Calculations on Co2NiSi3P6 (C2) with DFT-r2SCAN yield a mean distance from Ni to its 4 nearest neighbours of 2.183 Å and a mean distance from Co to its 4 nearest neighbours of 2.152 Å. Calculations on Ta4Cu2Ni (Cmmm) with DFT-r2SCAN yield a mean distance from Ni to its 4 nearest neighbours of 2.447 Å.